DFT results

| Compound | Space group | Case | Theory | Remark | Eb(solute–vacancy), with Eb > 0 for attraction [eV] |
|---|---|---|---|---|---|
| VN | P-6m2 | Si migration by the vacancy mechanism, on N's site, paired with a vacancy of N | optB86b-vdW on r²SCAN geometries | not checked against measurements; a structure wasn't relaxed in its final electronic state | 0.46 |
| molybdenum monocarbide | P-6m2 | Sn diffusion by exchange with a vacancy, on Mo's site, paired with a vacancy of Mo | PBEsol on r²SCAN geometries | not checked against measurements; the host rearranges differently round the pair and the lone vacancy | 1.29 |